DFT results

Formula	Space group	System	Method	Remark	Result
amorphous SiO2 with 4.1 OH per nm²	-	reaction O-H* + Ru(tmm)(CO)3 → O-Ru(CO)3(tmm·H)* (Ru(tmm)(CO)3 = tricarbonyl(trimethylenemethane)ruthenium) at a full inhibitor layer of (tert-butyl)(dimethylamino)dimethylsilane (bound by SiMe2(tBu)(NMe2) + H* → SiC6H15* + C2H7N; 2.1 per nm²), 1.45 nm² cell, gas at 10 Pa	transition-state theory on HSE06-D3(BJ)//r²SCAN+rVV10	not checked against measurements; from a constrained structure, not a true saddle; one patch of a glass that a learned potential made; the slab has a lower form; with estimated vibrations	Arrhenius activation energy of the reaction from the adsorbed state (250 °C) 1.84 eV; log10 of the rate constant of the reaction from the adsorbed state in s⁻¹ (250 °C) -5.8; log10 of the reverse rate constant in s⁻¹ (250 °C) 5.7; log10 of the forward rate per site in s⁻¹, ignoring the reverse reaction (250 °C) -13.6
amorphous InGaZnO4 (cooled at 3 K/ps)	-	Ga atom (bonded to 4 O; 3.57 Å from the defect) at an O vacancy holding one H (charge -1; as H on metal; the missing O was bonded to 2 In and 1 Zn; nearest metals Zn at 1.4 Å, Ga at 1.5 Å, In at 2.4 Å, Zn at 2.9 Å and Zn at 3.5 Å)	LAK on r²SCAN geometries	such values missed their lab check; a learned potential made the glass; metals trap two of the electrons, and in HSE06 such forms are almost never as stable as charge +1	quadrupole coupling C_Q of ⁷¹Ga -28.6 MHz
isolated neutral F–Y diatomic system	-	head-on impact, CM-frame energies, lowest electronic state obtained	scalar-relativistic MP2	not checked against measurements	distance of closest approach (at 1000 eV) 0.4468 Å; distance of closest approach (at 3000 eV) 0.2918 Å
Ru(0001) (clean surface)	-	reaction HfCl4 → HfCl3* + Cl* at a full inhibitor layer of benzotriazole (bound by benzotriazole → C6H5N3*; 1.9 per nm²), less one molecule per cell,, supercell area of 1.57 nm²	r²SCAN+rVV10	-	reacting Hf-Cl distance at the transition state 3.16 Å; reacting Cl-Ru distance at the transition state 2.53 Å
dipolar dissociation (DD) channel e⁻ + MnF2 → F⁻ + [MnF]⁺ + e⁻ (gas phase)	-	-	CCSD(T)//ωB97X-D3(BJ)	not checked against measurements	thermochemical threshold energy at 0 K 10.30 eV
the gas-phase dissociative electron attachment e⁻ + Au(C2H4) → Au⁻ + C2H4	-	-	r²SCAN-D4//ωB97X-D3(BJ)	not checked against measurements	thermochemical threshold energy at 0 K -1.46 eV
fluorinated wurtzite ZnO(10-10), with 11.9 F per nm²	-	reaction Zn(py)2* + 2 F* → Zn vacancy + ZnF2(py)2(g) (py = pyridine) at a top Zn atom (originally bonded to 4 F and 1 O), 1.34 nm² cell	rev-vdW-DF2//r²SCAN+rVV10	not checked against measurements; the surface is metastable, as it has a lower form	desorption energy of the etch product 2.76 eV
HfZrO4 (hafnium zirconium oxide)	No. 7	Cu at the Hf position, polar orthorhombic phase, Hf and Zr in alternate (001) planes, charge +2, spin 3/2, about C1 symmetry, nucleus: Hf with 7 O at 2.04 to 2.21 Å, 3.64 Å from the atom with the most spin	r²SCAN on HSE06 geometries	hardly checked against measurements for such a metal; a lower, rearranged state exists; the isotropic part lacks core polarization	isotropic ¹⁷⁷Hf hyperfine coupling a -8.80 MHz; axial ¹⁷⁷Hf hyperfine coupling b (A∥ = a + 2b) 0.18 MHz
wurtzite AlN co-doped with Zn (8.33% of cation sites) and Si (8.33% of cation sites)	-	(0001) thin film, in-plane biaxial strain 0%, one Al40Zn4Si4N48 quasirandom supercell, homogeneous ferroelectric switching along the path through the planar h-BN-like configuration	DFT (LDA)	not checked against measurements	switching barrier 424.8 meV per formula unit; energy of the reversed state relative to the start, with the dopants left in place 0.6 meV per formula unit; spontaneous polarization (half the charge switched along c) 137.7 μC/cm²
hydrogenated amorphous silicon carbide (SiC:H) with 42% H (modelled as Si40C44H60)	-	reaction Si-H + NH3 → Si-NH2 + H2 of one molecule with one Si-H bond, at the bond with the lowest transition state found	PBE0-D3(BJ) on r²SCAN+rVV10 geometries	barely checked against measurements; the glass is a bond-switching model; probably about 0.2 eV too low, to judge by coupled cluster on molecules	activation barrier (from the molecule's lowest state beside the bond) 1.40 eV
hydroxylated monoclinic HfO2 (-111) facet with 2.3 terminal OH and 2.3 μ-OH groups per nm²	-	surface O atom (bonded to Hf, and to Hf of the adsorbate; accepting an H bond from O; level with the adsorbate-free surface's top heavy atom) beside the adsorbed product of the step O-H* + HfCp2Cl2 → O-Hf(C5H5)2Cl* + HCl, coverage 0.76 × 10¹⁴ cm⁻²	PBEsol ΔSCF on r²SCAN+rVV10 geometries	its lab check passed, but had no case like this; the product may have lower forms	core-level O 1s binding energy (from the vacuum level of the adsorbate-free surface, calibrated to one measured line) 534.98 eV; core-level O 1s binding-energy shift (relative to the substrate's own line) -0.36 eV
partially Cl-substituted Si(111):H (one H per top Si atom, 5.2 H nm⁻² exchanged for Cl)	-	reaction H(surface) + HCl(g) → Cl(surface) + H2(g), cell area 1.15 nm²	HSE06//r²SCAN+rVV10	r2SCAN+rVV10 missed its lab check on metals	mean reaction energy (from zero up to this coverage) -0.61 eV; mean reaction energy (from 2.6 per nm² up to this coverage) -0.56 eV